DFT results

Q: What does r2SCAN+rVV10 give for cubic Ca2SnS4 [Fd-3m]?
A: The volume is 25 Å³/atom.

Task: estimate the r²SCAN result for rhombohedral Ca5Fe6O14(10-11) [R-3].
Answer: surface energy per unit area 1.0 J m-2